First-principles data

r²SCAN predicts that TiGe2 on Ge(111) has an interfacial energy of 1.08 J/m^2.
r2SCAN+rVV10 with HSE06 band edges predicts that Cr(110) on ThO2(110) (fluorite structure) has a Schottky barrier height for electrons of 1.84 eV.
r²SCAN gives the O interstitial at the interface between GaAs and the Ge(110) substrate (1.46×10¹⁴ cm⁻²) an E(interstitial in Ge interior) − E(main interface site) of 0.22 eV, a relative energy of the interface interstitial (main interface site as zero) of 0.00 eV and a ΔE (interstitial in GaAs interior minus main interface site) of 0.72 eV.
r²SCAN predicts that Ir on BeTe(001) has an interfacial energy of 1.33 J/m^2.
r2SCAN with HSE06 band edges gives a film of largely disordered PbTa on a-ZrO2, interfacial oxygen 7 nm⁻² (remark: a learned potential made the glass; doubtful) a Schottky barrier height for holes of 3.57 eV.
r2SCAN+rVV10 gives MoC(10-10) (P-6m2) on top of ZnSe(100) (F-43m) a smallest cross-interface atomic separation of 2.02 Å and a dipole-induced potential shift at the interface of -0.21 eV.
r2SCAN+rVV10 predicts that single-layer phosphorene on an Y(0001) electrode (remark: the sheet didn't stay whole) has an energy per unit area to separate the interface into unrelaxed slabs of 3.880 J/m^2, an interfacial separation d_int of 2.087 Å, a work function Φ of the contact of 3.346 eV and a change in E_vac after adding the 2D layer of 1.165 eV.
r²SCAN predicts that a Mg/AlN(000-1) stack has an interfacial energy of 1.42 J/m^2.